First-principles data

Formula; Space group; Theory; Result
Sr2CuAg; Amm2; r2SCAN meta-GGA; "average partial charge on strontium by Bader partitioning 1.25 e; average partial charge on copper by Bader partitioning -1.16 e; average partial charge on silver by Bader partitioning -1.35 e"
NaBiWTeO8; I-4; r²SCAN shifted to the HSE06 gap; "n_o(589 nm) 2.17; refractive index along the c axis at 589 nm 2.14"
EuZrSb2; R-3m; r²SCAN+rVV10; calculated E_g^SOC 0.00 eV
Mg8Au2In; Imm2; r2SCAN meta-GGA; N(E_F) 0.30 per eV per atom
Hf4Ga3; P6/mmm; r2SCAN meta-GGA; "interband contribution to ε_2 at 3 eV 16; interband contribution to ε_2 at 5 eV 14"
C26H32N4O8Zn; P-1; r²SCAN+rVV10; "average partial charge on nitrogen by Bader partitioning -1.15 e; average partial charge on hydrogen by Bader partitioning 0.13 e; average partial charge on zinc by Bader partitioning 1.28 e; average partial charge on carbon by Bader partitioning 0.36 e; average partial charge on oxygen by Bader partitioning -1.26 e"
TlCmW2O8; C2/c; r2SCAN meta-GGA; "ΔE_hull 0.0 meV/atom; E_coh per atom 6.24 eV per atom; density 9.45 g/cm^3; net magnetic moment 0.00 μB per formula unit; formation energy with SOC -2.498 eV per atom"
RuMo2Se4; P-1; r2SCAN meta-GGA; "electron effective mass along a direction 9° from [001] 0.37 m_0; effective electron mass along a direction 12° from [010] 0.95 m_0; m_e* (11° from a*) 3.6 m_0"
Na2CuV2O4F6·2H2O; P21/c; r²SCAN+U; "spin splitting between the valence band edges 0.03 eV; spin splitting between the conduction band edges 0.61 eV"
La3In2Sn; P-3m1; r2SCAN meta-GGA; "volume-normalized absorption cross section of a small nanosphere in water (400–700 nm) 18 μm²/μm³; volume-normalized absorption cross section of a small nanosphere in water (700–1350 nm) 4.1 μm²/μm³"
BaSrGe; Pnma; r2SCAN meta-GGA; energy separation ΔE to the next valence band 0.21 eV
VCo6Si; P4/mmm; r2SCAN meta-GGA; "saturation magnetic polarisation J_s 0.89 T; degree of spin polarisation at the Fermi energy -55 %"
SrLa2Cu2O6; I4/mmm; r²SCAN+U; cell volume per atom 13.4 Å³/atom
Fe2Co4GaSi; R-3m; r2SCAN meta-GGA; "Fe 3d orbital occupancy per atom 6.6; normalized first moment of the occupied Fe 3d projected density of states about E_F -3.54 eV; Co 3d orbital occupancy per atom 7.9; normalized first moment of the occupied Co 3d projected density of states about E_F -2.46 eV; Ga 4s orbital occupancy per atom 1.3; normalized first moment of the occupied Ga 4s projected density of states about E_F -8.05 eV"
GdAcV2O8; I-4m2; r2SCAN meta-GGA; "ab-plane effective electron mass 1.4 m_0; electron effective mass along c 1.1 m_0"
K2NiVS4; Fddd; r²SCAN+rVV10; "effective mass of electrons along the crystallographic a axis 3.9 m_0; effective mass of electrons along the crystallographic b axis 16 m_0"